{"formula": "amorphous oxide with a metal composition of In:Ga:Zn = 1:1:2", "case": "Ga atom (bonded to 4 O; 3.97 Å from the defect) at an O vacancy (charge 0; the missing O was bonded to 1 Ga and 3 Zn; nearest metals Ga at 1.4 Å, Zn at 1.7 Å, Zn at 1.7 Å, Zn at 2.3 Å and Zn at 3.3 Å)", "xc": "HSE06 on r²SCAN geometries", "remark": "such values missed their lab check; a learned potential made the glass; the sign means little, as η is near 1", "quadrupole interaction constant C_Q of the ⁷¹Ga nucleus [MHz]": 13.5}
{"formula": "IGZO", "sg": "P2/m, monoclinic", "case": "substitutional tin impurity at the gallium site adjacent to a substitutional nitrogen impurity at the oxygen site (Sn_Ga–N_O), cation-ordered cell, O site with 2 Ga + 2 Zn neighbours and average bond length 2.03 Å, M = 1 μB at charge +3, M = 0 μB at charge +2", "xc": "HSE06 hybrid DFT", "remark": "one charge is never the lowest (negative U); the pair isn't bound at some charges; such values missed their lab check", "Franck–Condon shift d_FC in charge state +3, from the geometry of charge state +2 [eV]": 1.18, "Huang-Rhys parameter for charge state +3, from the relaxed geometry of charge state +2": 37, "effective harmonic phonon energy of the q = +3 potential energy curve in the +3/+2 configuration coordinate diagram [meV]": 28, "Franck–Condon shift d_FC in charge state +2, from the geometry of charge state +3 [eV]": 1.43, "Huang-Rhys parameter for charge state +2, from the relaxed geometry of charge state +3": 39, "effective harmonic phonon energy of the q = +2 potential energy curve in the +3/+2 configuration coordinate diagram [meV]": 34}
{"formula": "amorphous Ga-Zn oxide (Ga:Zn = 1:1)", "case": "Ga atom (bonded to 4 O at 1.81 to 1.89 Å) (the higher in coupling of 2 such), defect-free, quenched sample 5", "xc": "r2SCAN meta-GGA", "remark": "such values missed their lab check; a learned potential made the glass", "quadrupole interaction constant C_Q of the ⁷¹Ga nucleus [MHz]": 11.2, "asymmetry parameter η of the electric field gradient tensor": 0.77}
{"formula": "gaseous WOCl4(C2H4)", "case": "name: tetrachloro(ethylene)oxotungsten", "xc": "binary-encounter-Bethe (BEB) theory on G0W0 levels//ωB97X-D3(BJ)", "remark": "not checked against measurements", "total electron-impact ionization cross section at the peak [Å²]": 24.9, "electron energy at which the ionization cross section peaks [eV]": 72}
{"formula": "dissociation of adsorbed Ni(CH2CHCH2)2 into Ni(CH2CHCH2)(CH2CHCH)* and H* on the Ni/Si-terminated (111) surface of NiSi at a H precoverage of 2.6 nm⁻²", "case": "simulation cell of 1.16 nm² in the surface plane", "xc": "optB88-vdW//rev-vdW-DF2", "remark": "the same calculation in rev-vdW-DF2 missed its lab check on clean surfaces' barriers; the layer rearranges into a higher form than its reference, and a lower one may exist; it binds differently on the clean surface", "transition-state destabilisation relative to the clean surface, both energies referenced to the gas (positive = less stable) [eV]": 0.70}
{"formula": "amorphous BN (sp²-bonded) containing one interstitial Sr atom", "case": "energetically preferred site of each cell, arithmetic mean over cells", "xc": "r²SCAN+rVV10 on r²SCAN geometries", "remark": "not checked against measurements; the glass is a bond-switching model; charge or spin leaves the guest in some cells; a charge between them is left out, as it didn't stay on the guest", "E(2+/0) - E_VBM [eV]": 1.35}
{"formula": "amorphous Ga-Zn mixed oxide with a molar Ga-to-Zn ratio of 1:2", "case": "Ga atom (neighbours O at 1.85, 1.87 and 1.88 Å; H at 1.64 Å; nearest metal Zn at 2.96 Å; 1.64 Å from the defect) at an O vacancy holding one H (charge +1; as H on metal; the missing O was bonded to 1 Ga and 3 Zn; nearest metals Ga at 1.8 Å, Zn at 2.0 Å, Zn at 2.3 Å, Zn at 3.1 Å and Ga at 3.4 Å)", "xc": "LAK on r²SCAN geometries", "remark": "such values missed their lab check; a learned potential made the glass; includes a lasting rearrangement of the glass; the sign means little, as η is near 1", "quadrupole interaction constant C_Q of the ⁷¹Ga nucleus [MHz]": -9.6, "asymmetry parameter η of the electric field gradient tensor": 0.97}
{"formula": "ZB gallium arsenide", "case": "chlorine interstitial (Cl_i), defect charge +1, carrier-phonon scattering not included", "xc": "HSE06 (partly with r²SCAN force constants) + T-matrix and Boltzmann transport", "remark": "the same calculation in r2SCAN missed its lab check on dopants that give free carriers; the defect's scattering is probably a little low; from a small supercell, whose images affect the defect strongly; rough, as an atom is too loosely held to be harmonic", "defect concentration for a 10% reduction in lattice thermal conductivity at room temperature [cm⁻³]": 7e+18, "defect concentration for a 50% reduction in lattice thermal conductivity at room temperature [cm⁻³]": 1.2e+20}
{"formula": "amorphous solid Ni3Al", "case": "rapidly quenched liquid, ferromagnetic starting configuration, no atomic motion, two spin channels as parallel conductors", "xc": "r²SCAN + Kubo-Greenwood on PBEsol geometries", "remark": "the same calculation in PBEsol missed its lab check on glasses; spin mixing could raise it; this functional tends to overestimate metals' moments; a learned potential made the glass", "electrical resistivity in the T → 0 limit [μΩ cm]": 73.3}
{"formula": "Bi3SbTe6", "sg": "R-3m, rhombohedral", "case": "carbon interstitial (C_i), ordered alloy, chemical potentials referenced to the elemental phases", "xc": "r²SCAN+rVV10 with HSE06 band edges", "remark": "a lower state may be missing; not checked against measurements", "energy of defect formation with the Fermi level at the gap centre [eV]": 4.10, "stable charge state q at midgap E_F [e]": -2}
{"formula": "regular Si-Si bond near the interface of SiO2 on relaxed Si0.25Ge0.75(001)", "case": "0.7 Å into the Si0.25Ge0.75 from interface 2, at a site bonded to 2 Ge + 1 O + 1 Si", "xc": "HISS", "remark": "one site in one model; shallow levels aren't counted", "defect charge q stable over the whole Si0.25Ge0.75 bandgap [e]": 0.00}
{"formula": "SnO2 (P42/mnm) with I on 1.04% of the O sites (5.7×10²⁰ cm⁻³)", "case": "periodic array of neutral dopants, at the undoped r2SCAN lattice, site symmetry m, no spin-orbit coupling", "xc": "LAK on r²SCAN geometries", "remark": "not checked against measurements; another form is close in energy, and other methods may prefer it", "v_doped/v_undoped (band velocity at the Fermi surface, supercell folding corrected)": 0.98, "Bloch character of the unfolded band at the Fermi energy [%]": 96, "I-derived fraction of the band at the Fermi level E_F [%]": 1.1, "projection of the pristine host band onto the atom the dopant replaces, at the Fermi surface [%]": 0.4}
{"formula": "wurtzite AlN", "sg": "P63mc", "case": "Ni on Al's site, charge +1, spin 1, about C3v symmetry, nucleus: N with 4 Al at 1.89 to 1.90 Å, 4.76 Å from the atom with the most spin, mean of 3 alike", "xc": "HSE06 hybrid DFT", "remark": "may be spin-contaminated", "¹⁴N HFC principal value A_ii (lowest in magnitude) [MHz]": 0.37, "principal component of A(¹⁴N) with the second-largest magnitude [MHz]": 0.38, "principal ¹⁴N hyperfine coupling constant of largest magnitude [MHz]": -1.52, "core polarisation term of the ¹⁴N isotropic HFCC [MHz]": 0.66}
{"formula": "α-quartz germanium dioxide", "case": "substitutional fluorine impurity at the oxygen site adjacent to a substitutional fluorine impurity at the oxygen site (F_O–F_O), charge -1, spin 1/2, about C1 symmetry, nucleus: F with 1 Ge at 1.83 Å, part of the defect, 1.83 Å from the atom with the most spin", "xc": "PBEsol on HSE06 geometries", "remark": "this charge is never the stable one", "spin-up minus spin-down electron count in the atom's Voronoi cell [electrons]": 0.014}
{"formula": "Al3Ru2", "sg": "I4/mmm, tetragonal", "case": "zirconium diffusion by exchange with a vacancy, replacing aluminum, with an aluminum-site vacancy as its partner", "xc": "r2SCAN meta-GGA", "remark": "this method missed its lab check; a lower, disordered structure isn't counted; an upper bound", "activation energy of diffusion at a fixed vacancy concentration [eV]": 1.47}
{"formula": "amorphous In-Ga-Zn oxide (In:Ga:Zn = 5:1:6)", "case": "In atom (neighbours O at 2.13, 2.15, 2.15, 2.19 and 2.21 Å; nearest metal In at 3.29 Å; 5.07 Å from the defect) at an O vacancy holding one H (charge 0; as H on metal; the missing O was bonded to 1 In, 1 Ga and 1 Zn; nearest metals Ga at 2.0 Å, In at 2.1 Å, Zn at 2.5 Å, Zn at 3.3 Å and Zn at 3.7 Å)", "xc": "HSE06 on r²SCAN geometries", "remark": "a learned potential made the glass; it may ionize in a larger cell; this form is never the stable one in HSE06", "s-projected atomic spin population (PAW sphere) [electrons]": 0.002, "spin-up minus spin-down p occupancy of the atom's PAW sphere [electrons]": 0.001, "d spin density integrated over the atom's PAW sphere [electrons]": 0.000}